First-principles data

| crystal | symmetry | system | experimental value | theory | remark | result |
|---|---|---|---|---|---|---|
| Ga2Si3Se2 | P-3m1, No. 164 | temperature: 300 | - | Boltzmann equation in r2SCAN+rVV10 | - | mean lattice thermal conductivity at 300 K by the Boltzmann equation in r2SCAN 23.82 W/(m K); lattice thermal conductivity in its worst direction at 300 K by the Boltzmann equation in r2SCAN 1.09 W/(m K); ratio of the lattice thermal conductivity in r2SCAN with dispersion forces at 300 K in the best direction to that in the worst 32.3; mean width of the phonons, as a share of their frequency, in r2SCAN with dispersion forces at 300 K 0.6 %; share of the lattice thermal conductivity that is tunnelling between modes at 300 K by the Boltzmann equation in r2SCAN 0.47 % |
| Cd2ZnBe7Te10 | P-4m2, No. 115 | temperature: 300 | - | Boltzmann equation in r2SCAN+rVV10 | - | mean lattice thermal conductivity at 300 K by the Boltzmann equation in r2SCAN 8.16 W/(m K); lattice thermal conductivity in r2SCAN with dispersion forces at 300 K in the worst direction 2.98 W/(m K); ratio of the lattice thermal conductivity in r2SCAN with dispersion forces at 300 K in the best direction to that in the worst 3.6; mean width of the phonons, as a share of their frequency, in r2SCAN with dispersion forces at 300 K 0.9 %; share of the lattice thermal conductivity that is tunnelling between modes at 300 K by the Boltzmann equation in r2SCAN 2.07 % |
| YAl(BO3)2 | R-3, No. 148 | temperature: 300, grain: 20 | - | Boltzmann equation in r2SCAN | - | mean lattice thermal conductivity at 300 K by the Boltzmann equation in r2SCAN 11.63 W/(m K); lattice thermal conductivity in its worst direction at 300 K by the Boltzmann equation in r2SCAN 9.82 W/(m K); ratio of the best direction's lattice thermal conductivity to the worst's at 300 K by the Boltzmann equation in r2SCAN 1.28; mean width of the phonons, as a share of their frequency, at 300 K by the Boltzmann equation in r2SCAN 1.33 %; share of the lattice thermal conductivity that is tunnelling between modes at 300 K by the Boltzmann equation in r2SCAN 3.21 %; mean lattice thermal conductivity in r2SCAN at 300 K in grains of 20 nm 4.8 W/(m K) |
| AlTiSbO6 | P42nm, No. 102 | temperature: 300 | - | Boltzmann equation in r2SCAN | - | mean lattice thermal conductivity at 300 K by the Boltzmann equation in r2SCAN 15.33 W/(m K); lattice thermal conductivity in its worst direction at 300 K by the Boltzmann equation in r2SCAN 15.07 W/(m K); ratio of the best direction's lattice thermal conductivity to the worst's at 300 K by the Boltzmann equation in r2SCAN 1.05; mean width of the phonons, as a share of their frequency, at 300 K by the Boltzmann equation in r2SCAN 1.32 %; share of the lattice thermal conductivity that is tunnelling between modes at 300 K by the Boltzmann equation in r2SCAN 3.38 % |
| NaTl6In7S14 | R-3 | temperature: 300 | - | Boltzmann equation in r2SCAN | - | mean lattice thermal conductivity at 300 K by the Boltzmann equation in r2SCAN 0.86 W/(m K); lattice thermal conductivity in its worst direction at 300 K by the Boltzmann equation in r2SCAN 0.69 W/(m K); ratio of the best direction's lattice thermal conductivity to the worst's at 300 K by the Boltzmann equation in r2SCAN 1.37; mean width of the phonons, as a share of their frequency, at 300 K by the Boltzmann equation in r2SCAN 7.22 % |
| BeSiN2 | P-4m2, No. 115 | temperature: 300, grain: 20 | - | Boltzmann equation in r2SCAN | - | mean lattice thermal conductivity at 300 K by the Boltzmann equation in r2SCAN 274.33 W/(m K); lattice thermal conductivity in its worst direction at 300 K by the Boltzmann equation in r2SCAN 173.52 W/(m K); ratio of the best direction's lattice thermal conductivity to the worst's at 300 K by the Boltzmann equation in r2SCAN 1.87; mean width of the phonons, as a share of their frequency, at 300 K by the Boltzmann equation in r2SCAN 0.13 %; share of the lattice thermal conductivity that is tunnelling between modes at 300 K by the Boltzmann equation in r2SCAN 0.02 %; mean lattice thermal conductivity in r2SCAN at 300 K in grains of 20 nm 38.3 W/(m K) |
| Ba4SnP4 | P-43n, No. 218 | temperature: 300 | - | Boltzmann equation in r2SCAN+rVV10 | - | mean lattice thermal conductivity at 300 K by the Boltzmann equation in r2SCAN 1.55 W/(m K); lattice thermal conductivity in its worst direction at 300 K by the Boltzmann equation in r2SCAN 1.55 W/(m K); ratio of the best direction's lattice thermal conductivity to the worst's at 300 K by the Boltzmann equation in r2SCAN 1.00; mean width of the phonons, as a share of their frequency, in r2SCAN with dispersion forces at 300 K 3.2 % |
| BiScTe3 | Pnma, No. 62 | temperature: 300 | - | Boltzmann equation in r2SCAN+rVV10 | - | mean lattice thermal conductivity at 300 K by the Boltzmann equation in r2SCAN 1.00 W/(m K); lattice thermal conductivity in its worst direction at 300 K by the Boltzmann equation in r2SCAN 0.47 W/(m K); ratio of the best direction's lattice thermal conductivity to the worst's at 300 K by the Boltzmann equation in r2SCAN 3.72; mean width of the phonons, as a share of their frequency, at 300 K by the Boltzmann equation in r2SCAN 2.15 %; share of the lattice thermal conductivity that is tunnelling between modes at 300 K by the Boltzmann equation in r2SCAN 6.69 % |
| SrBe11As2P6 | I-4m2, No. 119 | temperature: 300 | - | Boltzmann equation in r2SCAN+rVV10 | - | mean lattice thermal conductivity at 300 K by the Boltzmann equation in r2SCAN 9.01 W/(m K); mean width of the phonons, as a share of their frequency, in r2SCAN with dispersion forces at 300 K 1.2 %; share of the lattice thermal conductivity that is tunnelling between modes at 300 K by the Boltzmann equation in r2SCAN 6.66 % |
| Cu2CdP8 | P21/c | temperature: 300 | - | Boltzmann equation in r2SCAN+rVV10 | - | mean lattice thermal conductivity at 300 K by the Boltzmann equation in r2SCAN 0.89 W/(m K); mean width of the phonons, as a share of their frequency, at 300 K by the Boltzmann equation in r2SCAN 4.74 %; share of the lattice thermal conductivity that is tunnelling between modes at 300 K by the Boltzmann equation in r2SCAN 25.66 % |
| AlWO4 | C2/m, No. 12 | temperature: 300 | - | Boltzmann equation in r2SCAN | - | mean lattice thermal conductivity at 300 K by the Boltzmann equation in r2SCAN 33.20 W/(m K); lattice thermal conductivity in its worst direction at 300 K by the Boltzmann equation in r2SCAN 19.61 W/(m K); ratio of the best direction's lattice thermal conductivity to the worst's at 300 K by the Boltzmann equation in r2SCAN 2.34; mean width of the phonons, as a share of their frequency, at 300 K by the Boltzmann equation in r2SCAN 0.86 %; share of the lattice thermal conductivity that is tunnelling between modes at 300 K by the Boltzmann equation in r2SCAN 1.39 % |
| TiGeO4 | Cmmm, No. 65 | temperature: 300, grain: 20 | - | Boltzmann equation in r2SCAN | - | mean lattice thermal conductivity at 300 K by the Boltzmann equation in r2SCAN 19.69 W/(m K); lattice thermal conductivity in its worst direction at 300 K by the Boltzmann equation in r2SCAN 13.24 W/(m K); ratio of the best direction's lattice thermal conductivity to the worst's at 300 K by the Boltzmann equation in r2SCAN 2.23; mean width of the phonons, as a share of their frequency, at 300 K by the Boltzmann equation in r2SCAN 2.31 %; share of the lattice thermal conductivity that is tunnelling between modes at 300 K by the Boltzmann equation in r2SCAN 2.42 %; mean lattice thermal conductivity in r2SCAN at 300 K in grains of 20 nm 8.7 W/(m K) |
| KAl3SnBiSb3 | P3m1, No. 156 | temperature: 300 | - | Boltzmann equation in r2SCAN | - | mean lattice thermal conductivity at 300 K by the Boltzmann equation in r2SCAN 4.92 W/(m K); lattice thermal conductivity in r2SCAN at 300 K in the worst direction 1.08 W/(m K); ratio of the lattice thermal conductivity in r2SCAN at 300 K in the best direction to that in the worst 6.3; mean width of the phonons, as a share of their frequency, in r2SCAN at 300 K 0.6 %; share of the lattice thermal conductivity that is tunnelling between modes at 300 K by the Boltzmann equation in r2SCAN 0.87 % |
| Se2S | P21/c | temperature: 300 | - | Boltzmann equation in r2SCAN+rVV10 | relaxed again to a b axis 6% shorter than its try's | mean lattice thermal conductivity at 300 K by the Boltzmann equation in r2SCAN 1.00 W/(m K); mean width of the phonons, as a share of their frequency, at 300 K by the Boltzmann equation in r2SCAN 3.85 %; share of the lattice thermal conductivity that is tunnelling between modes at 300 K by the Boltzmann equation in r2SCAN 11.51 % |
| HfSn(BO3)2 | P-1, No. 2 | temperature: 300 | - | Boltzmann equation in r2SCAN | - | mean lattice thermal conductivity at 300 K by the Boltzmann equation in r2SCAN 2.06 W/(m K); lattice thermal conductivity in its worst direction at 300 K by the Boltzmann equation in r2SCAN 1.31 W/(m K); ratio of the best direction's lattice thermal conductivity to the worst's at 300 K by the Boltzmann equation in r2SCAN 2.09; mean width of the phonons, as a share of their frequency, in r2SCAN at 300 K 3.7 %; share of the lattice thermal conductivity that is tunnelling between modes at 300 K by the Boltzmann equation in r2SCAN 21.03 % |
| Be2SiO4 | R-3, No. 148 | temperature: 300 | - | Boltzmann equation in r2SCAN | - | mean lattice thermal conductivity at 300 K by the Boltzmann equation in r2SCAN 60.80 W/(m K); lattice thermal conductivity in r2SCAN at 300 K in the worst direction 50.8 W/(m K); ratio of the best direction's lattice thermal conductivity to the worst's at 300 K by the Boltzmann equation in r2SCAN 1.59; mean width of the phonons, as a share of their frequency, at 300 K by the Boltzmann equation in r2SCAN 0.31 %; share of the lattice thermal conductivity that is tunnelling between modes at 300 K by the Boltzmann equation in r2SCAN 1.44 % |
| AgCuAl2Te4 | I-42m, No. 121 | temperature: 300 | - | Boltzmann equation in r2SCAN | - | mean lattice thermal conductivity at 300 K by the Boltzmann equation in r2SCAN 3.78 W/(m K); lattice thermal conductivity in its worst direction at 300 K by the Boltzmann equation in r2SCAN 3.01 W/(m K); ratio of the best direction's lattice thermal conductivity to the worst's at 300 K by the Boltzmann equation in r2SCAN 1.38; mean width of the phonons, as a share of their frequency, at 300 K by the Boltzmann equation in r2SCAN 1.70 %; share of the lattice thermal conductivity that is tunnelling between modes at 300 K by the Boltzmann equation in r2SCAN 2.00 % |
| AlTe | P63/mmc | temperature: 300 | - | Boltzmann equation in r2SCAN+rVV10 | - | mean lattice thermal conductivity at 300 K by the Boltzmann equation in r2SCAN 16.90 W/(m K); lattice thermal conductivity in its worst direction at 300 K by the Boltzmann equation in r2SCAN 1.78 W/(m K); ratio of the best direction's lattice thermal conductivity to the worst's at 300 K by the Boltzmann equation in r2SCAN 13.75; mean width of the phonons, as a share of their frequency, at 300 K by the Boltzmann equation in r2SCAN 0.51 %; share of the lattice thermal conductivity that is tunnelling between modes at 300 K by the Boltzmann equation in r2SCAN 0.31 % |
| Li3Al4AsS6 | R3, No. 146 | temperature: 300 | - | Boltzmann equation in r2SCAN | - | mean lattice thermal conductivity at 300 K by the Boltzmann equation in r2SCAN 19.28 W/(m K); lattice thermal conductivity in r2SCAN at 300 K in the worst direction 19.1 W/(m K); ratio of the best direction's lattice thermal conductivity to the worst's at 300 K by the Boltzmann equation in r2SCAN 1.02; mean width of the phonons, as a share of their frequency, at 300 K by the Boltzmann equation in r2SCAN 0.74 %; share of the lattice thermal conductivity that is tunnelling between modes at 300 K by the Boltzmann equation in r2SCAN 0.73 % |
| Sr10(AsO4)6(O2) | P-3, No. 147 | temperature: 300 | - | Boltzmann equation in r2SCAN | - | mean lattice thermal conductivity at 300 K by the Boltzmann equation in r2SCAN 0.90 W/(m K); lattice thermal conductivity in its worst direction at 300 K by the Boltzmann equation in r2SCAN 0.84 W/(m K); ratio of the best direction's lattice thermal conductivity to the worst's at 300 K by the Boltzmann equation in r2SCAN 1.21; mean width of the phonons, as a share of their frequency, in r2SCAN at 300 K 7.7 %; share of the lattice thermal conductivity that is tunnelling between modes in r2SCAN at 300 K 53 % |
| AlN | Fm-3m | temperature: 300, grain: 20 | AlN (P63mc): thermal conductivity = 180 W/(m K) (substrate ceramic) | Boltzmann equation in r2SCAN | - | mean lattice thermal conductivity at 300 K by the Boltzmann equation in r2SCAN 75.39 W/(m K); lattice thermal conductivity in its worst direction at 300 K by the Boltzmann equation in r2SCAN 75.39 W/(m K); ratio of the best direction's lattice thermal conductivity to the worst's at 300 K by the Boltzmann equation in r2SCAN 1.00; mean width of the phonons, as a share of their frequency, at 300 K by the Boltzmann equation in r2SCAN 0.81 %; share of the lattice thermal conductivity that is tunnelling between modes at 300 K by the Boltzmann equation in r2SCAN 0.81 %; mean lattice thermal conductivity in r2SCAN at 300 K in grains of 20 nm 22.6 W/(m K) |
| La3Au3Bi2Sb2 | I213, No. 199 | temperature: 300 | - | Boltzmann equation in r2SCAN | - | mean lattice thermal conductivity at 300 K by the Boltzmann equation in r2SCAN 1.42 W/(m K); lattice thermal conductivity in its worst direction at 300 K by the Boltzmann equation in r2SCAN 1.42 W/(m K); ratio of the best direction's lattice thermal conductivity to the worst's at 300 K by the Boltzmann equation in r2SCAN 1.00; mean width of the phonons, as a share of their frequency, at 300 K by the Boltzmann equation in r2SCAN 1.55 %; share of the lattice thermal conductivity that is tunnelling between modes at 300 K by the Boltzmann equation in r2SCAN 8.87 % |
| GeSiO4 | Cmmm, No. 65 | temperature: 300, grain: 20 | - | Boltzmann equation in r2SCAN | - | mean lattice thermal conductivity at 300 K by the Boltzmann equation in r2SCAN 52.41 W/(m K); lattice thermal conductivity in its worst direction at 300 K by the Boltzmann equation in r2SCAN 40.58 W/(m K); ratio of the best direction's lattice thermal conductivity to the worst's at 300 K by the Boltzmann equation in r2SCAN 1.67; mean width of the phonons, as a share of their frequency, at 300 K by the Boltzmann equation in r2SCAN 0.69 %; share of the lattice thermal conductivity that is tunnelling between modes at 300 K by the Boltzmann equation in r2SCAN 0.65 %; mean lattice thermal conductivity in r2SCAN at 300 K in grains of 20 nm 15.0 W/(m K) |
| Sr2AgCd2V3O12 | I41/acd, No. 142 | temperature: 300 | - | Boltzmann equation in r2SCAN | - | mean lattice thermal conductivity at 300 K by the Boltzmann equation in r2SCAN 1.14 W/(m K); lattice thermal conductivity in its worst direction at 300 K by the Boltzmann equation in r2SCAN 1.09 W/(m K); ratio of the best direction's lattice thermal conductivity to the worst's at 300 K by the Boltzmann equation in r2SCAN 1.13; mean width of the phonons, as a share of their frequency, in r2SCAN at 300 K 4.7 %; share of the lattice thermal conductivity that is tunnelling between modes in r2SCAN at 300 K 55 % |
| wurtzite BeO | P63mc | temperature: 300, grain: 20 | thermal conductivity = 250 W/(m K) (wurtzite, ceramic) | Boltzmann equation in r2SCAN+rVV10 | - | mean lattice thermal conductivity at 300 K by the Boltzmann equation in r2SCAN 392.58 W/(m K); lattice thermal conductivity in its worst direction at 300 K by the Boltzmann equation in r2SCAN 390.26 W/(m K); ratio of the best direction's lattice thermal conductivity to the worst's at 300 K by the Boltzmann equation in r2SCAN 1.01; mean width of the phonons, as a share of their frequency, at 300 K by the Boltzmann equation in r2SCAN 0.20 %; share of the lattice thermal conductivity that is tunnelling between modes at 300 K by the Boltzmann equation in r2SCAN 0.00 %; mean lattice thermal conductivity in r2SCAN with dispersion forces at 300 K in grains of 20 nm 56.4 W/(m K) |
| In7As5S3 | P3m1, No. 156 | - | - | Boltzmann equation in r2SCAN+rVV10 | without scattering by electrons; metallic, and in good metals electrons carry most of the heat; the lattice part leaves out scattering by electrons, so may be too high | mean lattice thermal conductivity at 300 K by the Boltzmann equation in r2SCAN 1.91 W/(m K); mean lattice thermal conductivity in r2SCAN with dispersion forces at 300 K in grains of 50 nm 1.4 W/(m K) |
| CuHg2GaTe4 | I-42m | temperature: 300 | - | Boltzmann equation in r2SCAN+rVV10 | without scattering by electrons | mean lattice thermal conductivity at 300 K by the Boltzmann equation in r2SCAN 1.40 W/(m K); lattice thermal conductivity in its worst direction at 300 K by the Boltzmann equation in r2SCAN 1.01 W/(m K); ratio of the best direction's lattice thermal conductivity to the worst's at 300 K by the Boltzmann equation in r2SCAN 1.57 |
| Ag2MgSiTe4 | I-4, No. 82 | temperature: 300 | - | Boltzmann equation in r2SCAN+rVV10 | - | mean lattice thermal conductivity at 300 K by the Boltzmann equation in r2SCAN 0.84 W/(m K); lattice thermal conductivity in its worst direction at 300 K by the Boltzmann equation in r2SCAN 0.81 W/(m K); ratio of the best direction's lattice thermal conductivity to the worst's at 300 K by the Boltzmann equation in r2SCAN 1.05; mean width of the phonons, as a share of their frequency, at 300 K by the Boltzmann equation in r2SCAN 4.11 %; share of the lattice thermal conductivity that is tunnelling between modes at 300 K by the Boltzmann equation in r2SCAN 10.93 % |
| Be2SnP2Se | I-4m2, No. 119 | temperature: 300, grain: 20 | - | Boltzmann equation in r2SCAN | - | mean lattice thermal conductivity at 300 K by the Boltzmann equation in r2SCAN 35.68 W/(m K); lattice thermal conductivity in its worst direction at 300 K by the Boltzmann equation in r2SCAN 17.76 W/(m K); ratio of the best direction's lattice thermal conductivity to the worst's at 300 K by the Boltzmann equation in r2SCAN 2.51; mean width of the phonons, as a share of their frequency, at 300 K by the Boltzmann equation in r2SCAN 0.42 %; share of the lattice thermal conductivity that is tunnelling between modes at 300 K by the Boltzmann equation in r2SCAN 0.32 %; mean lattice thermal conductivity in r2SCAN at 300 K in grains of 20 nm 6.71 W/(m K) |
| CaAl9Bi2Sb7Te | R3m, No. 160 | temperature: 300 | - | Boltzmann equation in r2SCAN | - | mean lattice thermal conductivity at 300 K by the Boltzmann equation in r2SCAN 12.76 W/(m K); lattice thermal conductivity in its worst direction at 300 K by the Boltzmann equation in r2SCAN 4.24 W/(m K); ratio of the best direction's lattice thermal conductivity to the worst's at 300 K by the Boltzmann equation in r2SCAN 4.02; mean width of the phonons, as a share of their frequency, at 300 K by the Boltzmann equation in r2SCAN 0.32 %; share of the lattice thermal conductivity that is tunnelling between modes at 300 K by the Boltzmann equation in r2SCAN 1.10 % |
| Mg3Ga2SiO8 | P4332, No. 212 | temperature: 300 | - | Boltzmann equation in r2SCAN | - | mean lattice thermal conductivity at 300 K by the Boltzmann equation in r2SCAN 29.48 W/(m K); lattice thermal conductivity in r2SCAN at 300 K in the worst direction 29.5 W/(m K); ratio of the best direction's lattice thermal conductivity to the worst's at 300 K by the Boltzmann equation in r2SCAN 1.00; mean width of the phonons, as a share of their frequency, at 300 K by the Boltzmann equation in r2SCAN 0.72 %; share of the lattice thermal conductivity that is tunnelling between modes at 300 K by the Boltzmann equation in r2SCAN 4.68 % |
| Zn2SiO4 phase II | - | temperature: 300 | - | Boltzmann equation in r2SCAN | - | mean lattice thermal conductivity at 300 K by the Boltzmann equation in r2SCAN 10.53 W/(m K); lattice thermal conductivity in its worst direction at 300 K by the Boltzmann equation in r2SCAN 10.25 W/(m K); ratio of the best direction's lattice thermal conductivity to the worst's at 300 K by the Boltzmann equation in r2SCAN 1.08; mean width of the phonons, as a share of their frequency, at 300 K by the Boltzmann equation in r2SCAN 1.31 %; share of the lattice thermal conductivity that is tunnelling between modes at 300 K by the Boltzmann equation in r2SCAN 2.49 % |